According to DFT (PBEsol), substitutional P on the Se site (site 1 of 3) in Ge3 La8 Se5 [R-3m] (1/10 substitution) has a density of states within about 0.4 eV of the Fermi level of 0.325 states/eV per atom. At the DFT (PBEsol) level, Co1 Ga3 Ni2 [P4/mmm] shows a density of states within about 0.4 eV of the Fermi level of 0.537 states/eV per atom. According to r2SCAN+D3(BJ), a neutral Pt vacancy (site 2 of 4) in Pt4S6SeTe [P3m1] (36-atom cell) has a density of states within about 0.4 eV of the Fermi level of 0.298 states/eV per atom. At the HSE12s level, substitutional Mn on the Ti site in Ir1 Sc1 Ti1 [P31m] (1/9 substitution) shows a density of states within about 0.4 eV of the Fermi level of 0.705 states/eV per atom, a spin polarisation near the Fermi level of -1.95 %, a net spin moment of the cell of 0.538 μB and a largest spin moment on one atom of 4.481 μB. According to r2SCAN meta-GGA, B1 Ga1 Mo2 [P6_3/mmc] has a density of states within about 0.4 eV of the Fermi level of 0.435 states/eV per atom. At the DFT (PBEsol) level, a neutral Mg monovacancy (next to 2 Ag, 5 La, 4 Mg and 1 Rh) in Ag1 La2 Mg4 Rh1 [Amm2] (supercell of 32 atoms) shows a density of states within about 0.4 eV of the Fermi level of 0.655 states/eV per atom. At the r2SCAN meta-GGA level, substitutional P on the N site in Mn1 N3 Sr3 [P6_3/m] (1/12 substitution) shows a density of states within about 0.4 eV of the Fermi level of 0.311 states/eV per atom, a spin polarisation near the Fermi level of 77.46 %, a net spin moment of the cell of 6 μB and a largest spin moment on one atom of 1.733 μB. At the r2SCAN meta-GGA level, substitutional Fe on the Ru site in Ir1 Ru3 [P6_3/mmc] (1/18 substitution) shows a density of states within about 0.4 eV of the Fermi level of 0.826 states/eV per atom, a spin polarisation near the Fermi level of 2.19 %, a net spin moment of the cell of 2.631 μB and a largest spin moment on one atom of 3.021 μB. At the r2SCAN+rVV10 level, a neutral Ir-on-Si antisite defect in Ir3 Ni1 Si2 [P-4m2] (supercell of 24 atoms) shows a density of states within about 0.4 eV of the Fermi level of 0.600 states/eV per atom. According to SCAN+rVV10, O2 W1 [Fm-3m] has a density of states within about 0.4 eV of the Fermi level of 1.279 states/eV per atom. At the DFT (PBEsol) level, a neutral Ti monovacancy in In1 Pt9 Ti2 [P4/mmm] (supercell of 24 atoms) shows a density of states within about 0.4 eV of the Fermi level of 0.620 states/eV per atom. According to r2SCAN meta-GGA, As2 Ga3 In3 Sb4 [C222] has a density of states within about 0.4 eV of the Fermi level of 0.373 states/eV per atom. At the optB88-vdW level, Ga2 Mg1 Pd5 [I4/mmm] shows a density of states within about 0.4 eV of the Fermi level of 0.265 states/eV per atom. At the HISS level, Rh2 Ru1 Sc4 Sn1 [R-3m] shows a density of states within about 0.4 eV of the Fermi level of 0.322 states/eV per atom. According to MS2, Cr3 Fe1 Mo2 [R-3m] has a density of states within about 0.4 eV of the Fermi level of 1.202 states/eV per atom. At the r2SCAN meta-GGA level, La2 Mg1 Pt2 [P4/mbm] shows a density of states within about 0.4 eV of the Fermi level of 0.695 states/eV per atom. According to DFT-LDA, a neutral S-on-Se antisite (site 3 of 7) in Sn2Pt3S3Se7 [P3m1] (45-atom cell) has a density of states within about 0.4 eV of the Fermi level of 0.149 states/eV per atom. According to DFT (PBEsol), a neutral Zn-on-Cu antisite defect (site 3 of 3) in Cu5 Pt2 Zn1 [Pbam] (supercell of 32 atoms) has a density of states within about 0.4 eV of the Fermi level of 0.240 states/eV per atom. At the SCAN+rVV10 level, cubic PdSe2 shows a density of states within about 0.4 eV of the Fermi level of 0.549 states/eV per atom. According to HSEsol, Ag12 Au3 Cu1 [P4/mmm] (remark: doubtful) has a density of states within about 0.4 eV of the Fermi level of 0.249 states/eV per atom. At the r2SCAN meta-GGA level, a neutral Zn self-interstitial in Co2 Sc3 Zn3 [P-62m] (supercell of 24 atoms) shows a density of states within about 0.4 eV of the Fermi level of 0.720 states/eV per atom. According to AM05, 1T-PdTe2 has a density of states within about 0.4 eV of the Fermi level of 0.466 states/eV per atom. According to r2SCAN meta-GGA, a neutral interstitial C atom in Ga1 Mg6 Zn1 [C2/m] (supercell of 32 atoms) has a density of states within about 0.4 eV of the Fermi level of 0.349 states/eV per atom. According to AM05, Al1 Cu1 Rh2 [P4/mmm] has a density of states within about 0.4 eV of the Fermi level of 0.842 states/eV per atom. According to rev-vdW-DF2, As1 La8 S3 Te4 [R-3m] has a density of states within about 0.4 eV of the Fermi level of 0.427 states/eV per atom. At the DFT-LDA level, a neutral Zn self-interstitial in Ni1 Sc1 Zn3 [Pm-3m] (supercell of 30 atoms) shows a density of states within about 0.4 eV of the Fermi level of 0.470 states/eV per atom. According to DFT (PBEsol), substitutional Al on the Pd site in B2 PdIn (1/16 substitution) has a density of states within about 0.4 eV of the Fermi level of 0.333 states/eV per atom. According to HSEsol, substitutional O on the C site (site 2 of 2) in C1 Mo2 [P-31m] (1/9 substitution) has a density of states within about 0.4 eV of the Fermi level of 0.482 states/eV per atom. According to r2SCAN meta-GGA, substitutional Ca on the Y site (8-fold site) in Ag2 La1 Y3 [P4/mmm] (1/12 substitution) has a density of states within about 0.4 eV of the Fermi level of 1.012 states/eV per atom. At the DFT (PBEsol) level, substitutional Ru on the Fe site in Fe1 Ga3 Nb2 [P6_3/mmc] (1/6 substitution) shows a density of states within about 0.4 eV of the Fermi level of 0.648 states/eV per atom, a spin polarisation near the Fermi level of -9.21 %, a net spin moment of the cell of 6.418 μB and a largest spin moment on one atom of 1.209 μB. According to r2SCAN meta-GGA, substitutional Ni on the Co site in Co1 Mg1 Ru1 Ta1 [F-43m] (1/8 substitution) has a density of states within about 0.4 eV of the Fermi level of 0.352 states/eV per atom. According to r2SCAN+SOC, a neutral Ru-on-La antisite defect in La2 Pd1 Ru1 [Fm-3m] (supercell of 32 atoms) has a density of states within about 0.4 eV of the Fermi level of 0.640 states/eV per atom.